We ran DFT-HSE06 on the V_Ti⁰ defect (site 2 of 2) in C₄MoNbTi₆ (R3m) (24-atom supercell, referenced to the pure elements) (remark: doubtful: it includes the strain energy of another functional's geometry) and found that its E_form is 4.29 eV.
When Sc2ZrGa2 (P4/mbm) is calculated with DFT-HSE06 (remark: doubtful: it includes the strain energy of another functional's geometry), the formation energy from the elements is -0.53 eV atom⁻¹.
When Sn substituting for Si in tetragonal SiS2 (I-42d) (1 in 16) is calculated with DFT-PBEsol, the energy of substitution is 1.05 eV.
We ran DFT-PBEsol on the Nbᵢ⁰ defect in C₃Nb₂VW (R3m) (28-atom supercell, referenced to the pure elements) (remark: doubtful: a label or description may not fit the structure that was computed) and found that its E_form is 4.30 eV.
We ran DFT-HSE06 on the (010) surface of Ti4W (P21/m) (6.9 Å film) (remark: doubtful: it includes the strain energy of another functional's geometry) and found that its surface formation energy is 2.29 J/m2.
We ran WC on BaH₆MgSr (P3m1) and found that its directionally averaged hole effective mass (harmonic mean) is 0.804 mₑ.
We ran SOGGA on the (101̄1) facet of AlGa₂La₄ (R3̄m) (13.3 Å thin film) and found that its workfunction is 2.72 eV.
We ran MS-PBEl on the (1 1 0) facet of FePt₂W (P4/mmm) (7.7 Å thin film) (remark: doubtful: it includes the strain energy of another functional's geometry) and found that its surface formation energy is 2.74 J/m2.